When Ca4Ag2AuBi (space group R-3m) is calculated with PET-OMat-S (machine-learned potential), the modulus of rigidity (Hill average) is 18.26 GPa, the polycrystalline Young's modulus (Hill) is 47.01 GPa, the single-crystal elastic constant C11 is 65.20 GPa, the single-crystal elastic constant C12 is 26.73 GPa, the single-crystal elastic constant C13 is 23.96 GPa and the single-crystal elastic constant C33 is 54.15 GPa. We ran PET-OMat-S (machine-learned potential) on MgScAu2Si2 (space group P-6m2, hexagonal) and found that its modulus of rigidity (Hill average) is 39.54 GPa, its polycrystalline Young's modulus (Hill) is 104.4 GPa, its single-crystal elastic constant C11 is 184.1 GPa, its single-crystal elastic constant C12 is 87.32 GPa, its single-crystal elastic constant C13 is 60.61 GPa and its single-crystal elastic constant C33 is 117.6 GPa. We ran r2SCAN meta-GGA on Pb3CdTe4 (space group Cmmm, orthorhombic) and found that its modulus of rigidity (Hill average) is 21.54 GPa, its polycrystalline Young's modulus (Hill) is 55.59 GPa, its Poisson's ratio (Voigt–Reuss–Hill average) is 0.291, its longitudinal wave speed cL in a polycrystal is 3.061 km s⁻¹, its transverse sound velocity vt of the polycrystalline aggregate is 1.663 km s⁻¹ and its Debye temperature derived from elastic moduli is 171.9 K. We ran MACE-MPA-0 (machine-learned potential) on Co6Cu (space group C2/m, monoclinic) and found that its modulus of rigidity (Hill average) is 93.84 GPa, its polycrystalline Young's modulus (Hill) is 241.9 GPa, its Poisson's ratio (Voigt–Reuss–Hill average) is 0.289, its longitudinal wave speed cL in a polycrystal is 5.945 km s⁻¹, its transverse sound velocity vt of the polycrystalline aggregate is 3.239 km s⁻¹ and its Debye temperature derived from elastic moduli is 482.7 K. We ran DFT (PBEsol) on RbKBa4Bi2O10 (space group C2/m, monoclinic) and found that its modulus of rigidity (Hill average) is 27.86 GPa, its polycrystalline Young's modulus (Hill) is 74.35 GPa, its ω_max(Γ) of the simulation cell is 615.1 1/cm, its energy relative to the composition-weighted average of KBa2BiO5 and RbBa2BiO5 in their Immm forms is -0.267 meV atom⁻¹, its Poisson's ratio (Voigt–Reuss–Hill average) is 0.334 and its longitudinal wave speed cL in a polycrystal is 4.249 km s⁻¹. We ran MACE-MPA-0 (machine-learned potential) on CaZnSi2N4 (space group I-4, tetragonal) and found that its modulus of rigidity (Hill average) is 79.48 GPa, its polycrystalline Young's modulus (Hill) is 204.8 GPa, its single-crystal elastic constant C11 is 310.5 GPa, its single-crystal elastic constant C12 is 93.63 GPa, its single-crystal elastic constant C13 is 137.3 GPa and its single-crystal elastic constant C33 is 159.9 GPa. When In2Ga3AsSb4 (space group R3m, rhombohedral) is calculated with DFT (PBEsol), the modulus of rigidity (Hill average) is 26.21 GPa, the polycrystalline Young's modulus (Hill) is 66.89 GPa, the single-crystal elastic constant C11 is 87.95 GPa, the single-crystal elastic constant C12 is 32.44 GPa, the single-crystal elastic constant C13 is 27.56 GPa and the single-crystal elastic constant C33 is 96.87 GPa. When ZnO is calculated with DFT (PBEsol), the modulus of rigidity (Hill average) is 40.32 GPa, the polycrystalline Young's modulus (Hill) is 110.7 GPa, the single-crystal elastic constant C11 is 201.9 GPa, the single-crystal elastic constant C12 is 123.7 GPa, the single-crystal elastic constant C13 is 109.2 GPa and the single-crystal elastic constant C33 is 215.8 GPa. Experiment gives ZnO (P63mc) a shear modulus of 44.2 GPa (zincite, polycrystal, 298 K, 99% dense, ultrasonic interferometry), a Young's modulus of 125 GPa (ceramic, approximate, extrapolated to zero porosity, ultrasonic velocity), a C11 of 206 GPa (wurtzite, 298 K), a C12 of 121.1 GPa (zincite, single crystal, 298 K), a C13 of 104.6 GPa (bulk) and a C33 of 211 GPa.